Computed values

ScClI2 [C2/m], ultrathin sheet, 2-layer
functional: HISS
calculated band gap Eg: 3.76 eV

1T-Ta2CS2 [P-3m1]
functional: HSE12
DOS within ~0.2 eV of EF: 0.214 states/eV per atom

Hf4TaSe5Te5 [P3m1], Bi(Hf) center (site 4 of 4), sublattice concentration 1/12
functional: r2SCAN+D3(BJ)
cell parameter a: 3.832 Å
unit-cell edge length c: 32.65 Å
average distance from the dopant site to its 6 nearest neighbors: 2.975 Å
per-atom volume change ΔV/V0: 1.474 %

Fe3Ga2 [R-3m]
functional: vdW-DF-cx
net magnetization: 1.23 μ_B/atom